[PET-OMAD-S (machine-learned potential)] MgBeSi2As4 [I-4]: C44 = 48.37 GPa, Poisson's ratio (Hill) = 0.273, aggregate compressional wave velocity VP = 5.533 km/s, polycrystalline transverse sound velocity = 3.091 km/s, Debye temperature derived from elastic moduli = 371.0 K
[PET-OMat-S+D3(BJ) (machine-learned potential)] BaZnO2 [No. 152]: C44 = 34.86 GPa, Poisson's ratio (Hill) = 0.349, aggregate compressional wave velocity VP = 4.721 km/s, polycrystalline transverse sound velocity = 2.273 km/s, Debye temperature derived from elastic moduli = 294.8 K
[SevenNet-l3i5 (machine-learned potential)] Ta3Nb4 [No. 139]: C44 = 3.32 GPa, Poisson's ratio (Hill) = 0.471, aggregate compressional wave velocity VP = 4.114 km/s, polycrystalline transverse sound velocity = 0.963 km/s, Debye temperature derived from elastic moduli = 124.3 K
[PET-OMat-S (machine-learned potential)] ordered In0.75Al0.25As0.875Sb0.125 [No. 156]: C44 = 21.96 GPa, Poisson's ratio (Hill) = 0.283, calculated Vickers hardness (empirical relation) = 3.727 GPa
[PET-MAD-S 1.6 (machine-learned potential)] Ra2MgF6 [No. 139]: C44 = 23.71 GPa, Poisson's ratio (Hill) = 0.314, aggregate compressional wave velocity VP = 3.737 km/s, polycrystalline transverse sound velocity = 1.947 km/s, Debye temperature derived from elastic moduli = 254.3 K
[PET-OMAD-S (machine-learned potential)] SrPdSn [P-62m]: C44 = 38.26 GPa, largest normal-mode wavenumber at the simulation cell's Brillouin-zone center = 163.2 cm^-1, Poisson's ratio (Hill) = 0.304, aggregate compressional wave velocity VP = 3.749 km/s, polycrystalline transverse sound velocity = 1.988 km/s, Debye temperature derived from elastic moduli = 230.4 K
[SevenNet-0 (machine-learned potential)] MgSnP [P4/nmm]: C44 = 5.46 GPa, Poisson's ratio (Hill) = 0.351, aggregate compressional wave velocity VP = 3.508 km/s, polycrystalline transverse sound velocity = 1.680 km/s, Debye temperature derived from elastic moduli = 187.4 K
[PET-OMat-S (machine-learned potential)] CrTiSiN [No. 160]: C44 = 15.49 GPa, Poisson's ratio (Hill) = 0.431, aggregate compressional wave velocity VP = 6.176 km/s, polycrystalline transverse sound velocity = 2.156 km/s, Debye temperature derived from elastic moduli = 321.4 K
[EAM (force field)] TiNi5Cu2 [No. 139]: C44 = 99.14 GPa, Poisson's ratio (Hill) = 0.304, aggregate compressional wave velocity VP = 5.325 km/s, polycrystalline transverse sound velocity = 2.824 km/s, Debye temperature derived from elastic moduli = 413.5 K
[MACE-MPA-0 (machine-learned potential)] Ga2GeSe [No. 122]: C44 = 25.01 GPa, Poisson's ratio (Hill) = 0.332, aggregate compressional wave velocity VP = 3.756 km/s, polycrystalline transverse sound velocity = 1.885 km/s, Debye temperature derived from elastic moduli = 216.2 K
[PET-OMat-S (machine-learned potential)] TaRh4 [No. 139]: C44 = 136.5 GPa, Poisson's ratio (Hill) = 0.294, aggregate compressional wave velocity VP = 5.343 km/s, polycrystalline transverse sound velocity = 2.888 km/s, Debye temperature derived from elastic moduli = 390.5 K
[PET-OMAD-S (machine-learned potential)] MgZr2As2 [No. 127]: C44 = 90.03 GPa, Poisson's ratio (Hill) = 0.230
[EAM (force field)] CoPtNi2 [No. 119]: C44 = 97.01 GPa, Poisson's ratio (Hill) = 0.358, aggregate compressional wave velocity VP = 4.630 km/s, polycrystalline transverse sound velocity = 2.175 km/s, Debye temperature derived from elastic moduli = 321.9 K
[DFT (PBEsol)] ordered Cd0.8Hg0.2Se [No. 160]: C44 = 12.98 GPa, Poisson's ratio (Hill) = 0.369, aggregate compressional wave velocity VP = 3.439 km/s, polycrystalline transverse sound velocity = 1.568 km/s, Debye temperature derived from elastic moduli = 172.5 K
[PET-OMAD-S (machine-learned potential)] La2Zn2In [No. 127]: C44 = 35.07 GPa, Poisson's ratio (Hill) = 0.311, aggregate compressional wave velocity VP = 3.544 km/s, polycrystalline transverse sound velocity = 1.855 km/s, Debye temperature derived from elastic moduli = 213.9 K
[SevenNet-l3i5 (machine-learned potential)] BaInAlTe4 [No. 125]: C44 = 7.76 GPa, Poisson's ratio (Hill) = 0.317, aggregate compressional wave velocity VP = 2.663 km/s, polycrystalline transverse sound velocity = 1.379 km/s, Debye temperature derived from elastic moduli = 135.9 K